Simulation summary

Formula & Symmetry & Case & Method & Result \\
\hline
KAlF4 & I-4m2 & (100) surface, 7.3 Å film & PBE & mean nearest-neighbour distance 1.876 Å; distance between the top and bottom atomic planes of the slab 6.691 Å \\
BO2N & Pmm2 & 2D slab, 1L & PBE+D3(BJ) & mean nearest-neighbour distance 1.441 Å; distance between the outermost atomic planes 2.633 Å; lattice parameter a 2.347 Å; cell length b 2.772 Å \\